DFT results

YAl$_3$N$_4$ (space group Cm), silver-on-yttrium substitution, atomically ordered alloy, growth limit most favourable to defect formation, silver and yttrium chemical potentials of 0 and -2.89 eV, respectively, measured from the elements by r2SCAN with HSE06 band edges (remark: the host itself is unstable; the chemical potentials are unsure; not checked against measurements) => formation energy with Fermi level at valence band top (charge +2) 1.52 eV, formation energy with Fermi level at valence band top (charge +1) 2.44 eV, formation energy with Fermi level at valence band top (charge 0) 3.29 eV, formation energy with Fermi level at valence band top (charge -1) 4.94 eV, formation energy with Fermi level at valence band top (charge -2) 7.29 eV, formation energy with Fermi level in mid gap 3.09 eV
ζ-niobia, barium-on-niobium substitution, atoms exchanged with reservoirs of the pure elements by HSE06 (remark: a hybrid suits this metal reservoir poorly; not checked against measurements) => formation energy with Fermi level at valence band top (charge -3) 12.71 eV
boron nitride (space group F$\bar{4}$3m), vanadium-on-boron substitution, under the most favourable growth conditions for the dopant, Δμ_V = -0.96 eV and Δμ_B = -0.88 eV relative to the elemental phases by r2SCAN with HSE06 band edges (remark: not converged with the cell's size; not checked against measurements) => formation energy with Fermi level at valence band top (charge +2) 2.81 eV, formation energy with Fermi level at valence band top (charge +1) 3.59 eV, formation energy with Fermi level at valence band top (charge 0) 5.84 eV, formation energy with Fermi level at valence band top (charge -1) 11.45 eV, formation energy with Fermi level at valence band top (charge -2) 18.18 eV, formation energy with Fermi level in mid gap 5.84 eV
ordered Mg$_{0.5}$Zn$_{0.5}$Se (space group P$\bar{4}$m2), sodium-on-magnesium substitution, atomically ordered alloy, growth limit most favourable to defect formation, sodium and magnesium chemical potentials of -1.92 and -2.87 eV, respectively, measured from the elements by r2SCAN+rVV10 with HSE06 band edges + a polaron self-interaction correction (remark: not checked against measurements) => formation energy with Fermi level at valence band top (charge 0) 1.31 eV
hafnium dioxide (space group P4$_2$/nmc), nickel-on-hafnium substitution, under the most favourable growth conditions for the dopant, Δμ_Ni = -1.31 eV and Δμ_Hf = -9.07 eV relative to the elemental phases by r2SCAN with HSE06 band edges (remark: not checked against measurements) => formation energy with Fermi level at valence band top (charge -1) 4.27 eV, formation energy with Fermi level at valence band top (charge -2) 6.37 eV, formation energy with Fermi level at valence band top (charge -3) 10.95 eV, formation energy with Fermi level at valence band top (charge -4) 15.95 eV, formation energy with Fermi level in mid gap 0.00 eV
Al$_7$BN$_8$ (space group Cm), platinum interstitial, ordered phase of the alloy, optimal growth conditions for incorporation, Pt chemical potential -0.25 eV relative to its elemental reference by r2SCAN with HSE06 band edges (remark: a lower state may be missing; the host itself is unstable; the chemical potentials are unsure; not checked against measurements) => formation energy with Fermi level at valence band top (charge +2) 1.23 eV, formation energy with Fermi level at valence band top (charge +1) 2.19 eV, formation energy with Fermi level at valence band top (charge 0) 3.68 eV, formation energy with Fermi level at valence band top (charge -1) 8.39 eV, formation energy with Fermi level at valence band top (charge -2) 12.92 eV, formation energy with Fermi level at valence band top (charge -3) 18.32 eV
ordered Mg$_{0.25}$Zn$_{0.75}$Se (space group P$\bar{4}$3m), cobalt-on-zinc substitution, atomically ordered alloy, growth limit most favourable to defect formation, cobalt and zinc chemical potentials of 0 and -1.05 eV, respectively, measured from the elements by r2SCAN with HSE06 band edges (remark: not converged with the cell's size; not checked against measurements) => formation energy with Fermi level at valence band top (charge +1) 0.04 eV
greenockite (cadmium(II) sulfide), strontium-on-cadmium substitution, under the most favourable growth conditions for the dopant, Δμ_Sr = -4.94 eV and Δμ_Cd = -1.57 eV relative to the elemental phases by r2SCAN+rVV10 with HSE06 band edges (remark: not checked against measurements) => formation energy with Fermi level at valence band top (charge 0) 1.01 eV
ordered AlSb$_{0.125}$As$_{0.875}$ (space group F$\bar{4}$3m), bismuth-on-arsenic substitution, chemically ordered alloy, 4b position with a first shell of 4 Al at a mean radius of 2.48 Å, μ − μ$_{element}$ = 0 eV for Bi and 0 eV for As by r2SCAN with HSE06 band edges (remark: not checked against measurements) => formation energy with Fermi level at valence band top (charge 0) 1.53 eV, formation energy with Fermi level in mid gap 1.53 eV
cubic lanthanum(III) oxide, platinum interstitial, dopant-favourable growth limit, μ_Pt − μ_Pt(elemental) = 0 eV by r2SCAN with HSE06 band edges (remark: a lower state may be missing; not checked against measurements) => formation energy with Fermi level at valence band top (charge +3) -2.92 eV, formation energy with Fermi level at valence band top (charge +2) -1.67 eV, formation energy with Fermi level at valence band top (charge +1) 0.94 eV, formation energy with Fermi level at valence band top (charge 0) 2.46 eV, formation energy with Fermi level at valence band top (charge -1) 6.83 eV, formation energy with Fermi level in mid gap 2.46 eV
ordered Hf$_{0.5}$Zr$_{0.5}$O$_2$ (space group P2$_1$), rhodium-on-zirconium substitution, atomically ordered alloy, growth limit most favourable to defect formation, rhodium and zirconium chemical potentials of -0.32 and -8.68 eV, respectively, measured from the elements by r2SCAN with HSE06 band edges (remark: an unsure finite-size correction; not checked against measurements) => formation energy with Fermi level at valence band top (charge -5) 20.74 eV
InAlP2 (space group P-4m2), interstitial Si, in the growth that favours it most, with chemical potentials relative to the elements of 0 eV for Si by r2SCAN with HSE06 band edges (remark: a lower state may be missing; the guest may have taken a host atom's site; an unsure finite-size correction; not checked against measurements) => formation energy with Fermi level at valence band top (charge +4) 1.06 eV
ordered Mg$_{0.125}$Zn$_{0.875}$Se (space group F$\bar{4}$3m), gallium-on-zinc substitution, ordered alloy, 24g site, 4 Se nearest neighbours at a mean 2.46 Å, under the growth conditions most favourable to the defect, Δμ_Ga = 0 eV, Δμ_Zn = -0.32 eV by r2SCAN with HSE06 band edges (remark: not checked against measurements) => formation energy with Fermi level at valence band top (charge +1) -1.21 eV, formation energy with Fermi level at valence band top (charge -1) 3.79 eV, formation energy with Fermi level in mid gap 0.04 eV
ordered ZnSe$_{0.25}$S$_{0.75}$ (space group P$\bar{4}$3m), silver interstitial, ordered phase of the alloy, optimal growth conditions for incorporation, Ag chemical potential 0 eV relative to its elemental reference by r2SCAN with HSE06 band edges (remark: a lower state may be missing; not checked against measurements) => formation energy with Fermi level at valence band top (charge +1) 0.49 eV, formation energy with Fermi level at valence band top (charge -1) 6.22 eV, formation energy with Fermi level in mid gap 2.01 eV
ordered AlSb$_{0.75}$As$_{0.25}$ (space group P$\bar{4}$3m), silicon-on-antimony substitution, atomically ordered alloy, growth limit most favourable to defect formation, silicon and antimony chemical potentials of 0 and -0.48 eV, respectively, measured from the elements by r2SCAN+rVV10 with HSE06 band edges (remark: not checked against measurements) => formation energy with Fermi level at valence band top (charge 0) 1.17 eV, formation energy with Fermi level at valence band top (charge -1) 1.26 eV, formation energy with Fermi level in mid gap 0.55 eV
C-type dysprosium(III) oxide, palladium interstitial, dopant-favourable growth limit, μ_Pd − μ_Pd(elemental) = 0 eV by r2SCAN with HSE06 band edges (remark: a lower state may be missing; an unsure finite-size correction; the guest's 4f shell is frozen; not checked against measurements) => formation energy with Fermi level at valence band top (charge +4) -3.51 eV, formation energy with Fermi level at valence band top (charge +3) -2.71 eV